Simulation summary

monoclinic Zr2SnPtS8 (space group C2/m, No. 12), C2/m ordering, 33% unlike pairs
functional: GFN1-xTB (tight binding)
configurational energy relative to the ordered C2/m structure containing 67% unlike pairs: 50.78 meV atom⁻¹